Within HSE06, Ac1 As1 O1 Zn1 (space group Cmcm) is found to have a volume of 19.4 A^3/atom.
Within r2SCAN, Ta1 W2 (space group P3̄m1) is found to have a density ρ of 18.45 g/cm^3, an energy above the convex hull of competing phases of 34 meV per atom, a cohesion energy of 8.05 eV atom⁻¹ and a DOS at the Fermi level of 0.40 per eV per atom.
Within r2SCAN+U, O8 Pt3 Ti1 (space group P1̄) is found to have a volume of 13.1 A^3/atom.
Ba7Cd2Zn4Hf4O21 (space group I-4m2) was studied in r2SCAN, where its E_form equals -2.76 eV atom⁻¹.
AgCu4Ta3O12 (space group P-1) was studied in r2SCAN+U, where its B0 equals 210 GPa.
Be1 O2 V1 (space group P3m1) was studied in r2SCAN+U, where its E_form equals -2.36 eV atom⁻¹.
Within r2SCAN, P2 S7 Tb8 (space group P3̄1m) (remark: 4f moments left out) is found to have a magnetic moment per atom of 0.00 μ_B/atom.
Within r2SCAN+U, SmMoO3 (space group Cmcm) (remark: 4f moments left out) is found to have a maximum atomic magnetic moment μ_max of 1.66 μB, a Js of 0.00 T and an energetic preference for ferromagnetism over the lowest-lying alternative ordering of -89 meV per magnetic atom.
Ag6 F2 S1 (space group P3̄1c) (spin-unpolarized) was studied in r2SCAN, where its calculated energy band gap equals 0.57 eV.
Zn2SiS2 (space group R3m) (temperature: 300) was studied in r2SCAN, where its lattice thermal conductivity κL in the c direction at 300 K from the phonon BTE with the r2SCAN functional equals 18.35 W m⁻¹ K⁻¹.
Within HSE06, Zn2InPN4 (space group Pmn21) is found to have a magnetic moment per atom of 0.00 μ_B/atom.
Within HSE06, Al3 B1 N4 (space group Pmn2₁) is found to have a calculated energy band gap of 5.77 eV.
As measured, As3 Ir1 (Im-3) has a bulk modulus of 150 GPa (skutterudite). As3 Ir1 (space group Im3̄) was studied in r2SCAN, where its B0 equals 143 GPa.
Li3 O8 Ti4 (space group Cm) was studied in r2SCAN, where its reflectivity difference ΔR between polarisations at λ = 555 nm equals 57 points.
The (001) surface of HgIn6Te4 (space group P-1) was studied in r2SCAN+rVV10, where its E_surf equals 0.37 J/m^2.
Within Boltzmann equation in PET-MAD, on a structure that the potential relaxed and DFT didn't, B1 Li1 O2 (space group Pmc2₁) (temperature: 300, grain: 20) is found to have a κl,avg (grain size 20 nm, 300 K, MLIP-BTE) of 19.00 W m⁻¹ K⁻¹.
Within r2SCAN, ordered Cs₂TeSe₁.₅S₀.₅ (space group P1) is found to have a r2SCAN-calculated ε_inf of 5.42.
Within r2SCAN+rVV10, the (001) Al1 K1 Sb4 surface (space group Pnma) is found to have an E_surf of 0.56 J/m^2.
Ag1 Cu2 P7 Sn1 (space group P2₁) was studied in HSE06, where its magnetic moment per atom equals 0.00 μ_B/atom.
Ca2 N4 Sc3 (space group R3̄m) was studied in PBEsol, where its magnetic moment per atom equals 0.00 μ_B/atom.
ordered In₀.₅Al₀.₅Sb (space group R3m) (temperature: 300) was studied in derived from AMSET without the carriers' screening of phonons (r2SCAN's bands fitted to HSE06's, with spin-orbit coupling), and from the phonons' Boltzmann equation (r2SCAN+rVV10), where its peak p-type ZT at 600 K with the lattice thermal conductivity scaled from 300 K equals 0.19.
Within r2SCANh, Au1 B3 Bi1 C3 Ca1 Sc1 (space group R3) is found to have a density ρ of 5.84 g/cm^3 and an energy above the convex hull of competing phases of 154 meV per atom.
Within r2SCAN, F11 H4 O15 Tm15 (space group P3m1) is found to have a density ρ of 9.04 g/cm^3 and an energy above the convex hull of competing phases of 13 meV per atom.
Within r2SCAN, As1 Ga1 In1 Li1 S2 (space group Imm2) is found to have a volume of 22.7 A^3/atom.
Within r2SCAN, Ba1 O2 Zn1 (space group P3₁21) is found to have a calculated smallest direct gap of 2.87 eV.
Within r2SCAN+U, Li3MnF6 (space group P1) (remark: the magnetic order is undecided) is found to have a magnetic moment per atom of 0.40 μ_B/atom.
the (211) B1 Pa1 Ru3 surface (space group Pm3̄m) was studied in r2SCAN, where its work function Φ equals 3.99 eV.
Within r2SCAN, In1 Ni4 Sc1 (space group F4̄3m) is found to have a ratio of the second-largest to the largest principal plasma energy of 1, a solar-weighted absorptance of a planar surface of 38 %, a visible light transmittance of a film 10 nm thick of 30 %, a localised surface plasmon Q factor (−ε1/ε2) for 633 nm light of 0.34, a reflectance (633 nm) of 56 % and a reflectivity difference ΔR between polarisations at λ = 633 nm of 0 points.
Within r2SCAN+rVV10, the (0001) Bi2 Ca1 Te4 surface (space group R3̄m) is found to have an ionization potential of 5.76 eV.
Experiment gives S1 Zn1 (F-43m) a thermal conductivity of 27 W/(m K) (m-S1 Zn1 grade). S1 Zn1 (space group F4̄3m) (temperature: 300, grain: 20) was studied in Boltzmann equation in PET-MAD, on a structure that the potential relaxed and DFT didn't, where its Tr(κL)/3 at 300 K (BTE, ML interatomic potential) equals 44.39 W m⁻¹ K⁻¹, its largest principal value of the lattice thermal conductivity tensor at 300 K (machine learning interatomic potential, phonon BTE) equals 44.39 W m⁻¹ K⁻¹, its lowest directional lattice thermal conductivity at 300 K from the Boltzmann transport equation with a machine-learning interatomic potential equals 44.39 W m⁻¹ K⁻¹, its ratio of maximum to minimum directional lattice thermal conductivity at 300 K from the Boltzmann transport equation with a machine learning interatomic potential equals 1.00, its directionally averaged lattice thermal conductivity κL of the isotopically pure crystal at 300 K from the phonon BTE with an ML potential equals 50.77 W m⁻¹ K⁻¹ and its MLIP-predicted mean relative line width of the phonon modes at 300 K from the Peierls-Boltzmann equation equals 1.83 %.
Hf3 Se4 Te2 (space group P31m) (temperature: 300, carriers: electrons, doping: 19) was studied in strained cells' stresses (r2SCAN+rVV10), where its input longitudinal modulus for the AMSET calculation equals 61 GPa.
Gd1 Mo1 O6 Ti1 (space group P2₁2₁2₁) was studied in HSE06, on the structure from r2SCAN+U, of the electrons alone, at long wavelengths, where its index of refraction equals 2.387 and its optical anisotropy Δn equals 0.017.